Simulation summary

We ran SevenNet-0 (machine-learned potential) on Cl5Cs2HgIPd (I4mm, #107) and found that its energy of formation is -1.2 eV/atom.
When Ba4F4ICl3 (I4mm) is calculated with PBEsol, the energy of formation is -3.2 eV/atom.
We ran PBEsol+D3(BJ) on BaS3Sr (I41md, #109) and found that its energy of formation is -2.0 eV/atom.
When B2K3O12Ta3 (P-62m, #189) is calculated with LDA (remark: doubtful: it includes the strain energy of another functional's geometry), the energy of formation is -3.0 eV/atom.